CsPbI3 in Amm2; SevenNet-0 (machine-learned potential); energy difference ΔE with respect to the Pnma phase: 32.18 meV per atom
cubic TiO<sub>2</sub> in Fm-3m; PBE; energy difference ΔE with respect to the Pnma phase: 292.7 meV per atom